First-principles data

[HSE06 on r²SCAN+rVV10 geometries] bilayer of GaSe-type GaInS2 (S-In-Ga-S from the bottom) on SnS2 in AbC AbbA stacking, stacking listed bottom to top, anions in uppercase, layers strained to a common in-plane lattice constant (remark: not checked against measurements): theoretical bandgap energy = 2.07 eV
[hybrid DFT (HSE06)] V,N-codoped t-HfO2 (P42/nmc) with 12.5% V on the cation sublattice and 6.25% N on the anion sublattice, unstressed, disorder represented by a single Hf28V4O60N4 quasirandom cell (remark: not checked against measurements; the tetragonal cell is distorted, and is tetragonal only on average): theoretical bandgap energy (counting any defect levels) = 3.84 eV
[DFT (r2SCAN)] tetragonal (P42/nmc) phase of Hf0.75Zr0.25O2 doped with Gd on 6.25% of cation sites, with 1.56% of the O sites vacant for charge compensation, unstressed, disorder represented by a single Hf23Zr7Gd2O63 quasirandom cell (remark: not checked against measurements; 4f levels left out): theoretical bandgap energy (counting any defect levels) = 4.65 eV
[DFT-PBEsol] layered perovskite Sr5Ti4O13 (Ruddlesden-Popper type) with Pb occupying 4 of the Sr sites in every 2 formula units, most stable of the configurations tested, unstressed P-1 structure (remark: not checked against measurements): theoretical bandgap energy = 1.86 eV
[HSE06 on r²SCAN+rVV10 geometries] rs-AlN with 8.33 cation% Sb, unstressed, disorder represented by a single Al44Sb4N48 quasirandom cell (remark: this method missed its lab check): theoretical bandgap energy (counting any defect levels) = 2.52 eV
[DD-PBE0 on r²SCAN+rVV10 geometries] perovskite SrZrO3 with 1 Zn for Zr and 2 Nb for Zr in 8 formula units, lowest arrangement found, stress-free, space group P-1 (remark: not checked against measurements): theoretical bandgap energy = 4.21 eV
[DFT (LDA)] antipolar Pbca phase of Hf0.5Zr0.5O2 with Sr and W substituted on 6.25% and 6.25% of the cation sites, respectively, unstressed, disorder represented by a single Hf14Zr14Sr2W2O64 quasirandom cell (remark: not checked against measurements): theoretical bandgap energy (counting any defect levels) = 2.38 eV
[HSE06 on r²SCAN+rVV10 geometries] yttrium-doped HfO2, antipolar orthorhombic phase (Pbca), 12.5% of cation sites doped, 3.12% of oxygen sites vacant as compensation, Hf28Y4O62 SQS supercell, one configuration, matched to the polar phase's (001) plane at +2% biaxial strain, own lowest-energy orientation (remark: not checked against measurements): theoretical bandgap energy (counting any defect levels) = 5.54 eV
[HSE06 on r²SCAN+rVV10 geometries] polar orthorhombic (Pca21) HfO2 with S on 3.12% of the anion sites, stress-free conditions, Hf32O62S2 computational cell, concerted polarization reversal of the whole cell via the tetragonal state (remark: the tetragonal structure is distorted): theoretical bandgap energy (at the transition state) = 3.83 eV
[DFT (r2SCAN)] layered hexagonal (held flat) BeO with Zn on 8.33% of the cation sites, stress-free, one quasi-random Be44Zn4O48 cell (remark: the same calculation in HSE06 missed its lab check): theoretical bandgap energy (counting any defect levels) = 5.72 eV
[HSE06 on r²SCAN+rVV10 geometries] polar orthorhombic (Pca21) HfO2 with La on 6.25% of the cation sites and Ta on 6.25% of the cation sites, biaxially strained (+2%) (001) film, single Hf28La2Ta2O64 SQS, coherent polarization reversal by exchange of the polar and nonpolar spacer layers (remark: the band's highest image may be no saddle): theoretical bandgap energy (at the transition state) = 5.45 eV
[HSE06 on r²SCAN+rVV10 geometries] ZrO2:Ag (6.25 cat%) in the monoclinic P21/c phase with compensating V_O on 4.69% of sites, unstressed, disorder represented by a single Zr30Ag2O61 quasirandom cell (remark: not checked against measurements): theoretical bandgap energy (counting any defect levels) = 3.79 eV